First-principles data

Within LAK, BaSrPbV2O8 (R3m) (remark: doubtful: it includes the strain energy of another functional's geometry) is found to have an energy of mixing from Ba2SrV2O8 and SrPb2V2O8 in the R-3m structure of -1.301 meV/atom.